DFT-r2SCAN run on La2Ag4ZnGa3 (P-4m2, No. 115), neutral Zn_Ag defect (site 2 of 3), supercell size: 30 atoms finished: electronic density of states near the Fermi level (within about 0.4 eV) = 0.582 states/eV per atom
SG4 run on Mg2Y2Cu (C2/c), neutral Mg vacancy, 30-atom cell finished: electronic density of states near the Fermi level (within about 0.4 eV) = 0.908 states/eV per atom